Calculated properties

r2SCAN+rVV10 gives PtW6Mo12Se36 [#156] a net magnetic moment μ of 0.00 μ_B/atom.

r2SCAN+rVV10 predicts that ZrSnS4 [P-3m1] has a net magnetic moment μ of 0.00 μ_B/atom.

r2SCAN gives Rb2Li3InS4 [Ibam] a net magnetic moment μ of 0.00 μ_B/atom.

r2SCAN gives BaNb2O3N [#25] a net magnetic moment μ of 0.00 μ_B/atom.

HSE06+D3 gives HgSO4 [#31] a net magnetic moment μ of 0.00 μ_B/atom.

PBE gives BaIr [#194] a net magnetic moment μ of 0.00 μ_B/atom.

r2SCAN predicts that TmNi2In [#51] (remark: 4f moments left out) has a net magnetic moment μ of 0.00 μ_B/atom.

r2SCAN gives RhCuGa2 [Cmme] a net magnetic moment μ of 0.00 μ_B/atom.

r2SCAN+rVV10 gives ScTe [#225] a net magnetic moment μ of 0.00 μ_B/atom.

r2SCAN gives TiNbPt8 [#83] a net magnetic moment μ of 0.00 μ_B/atom.

r2SCAN+rVV10 predicts that Ge5O6F8 [#12] has a net magnetic moment μ of 0.00 μ_B/atom.

r2SCAN+rVV10 gives Cs3Sb2I9 [P-3m1] a net magnetic moment μ of 0.00 μ_B/atom.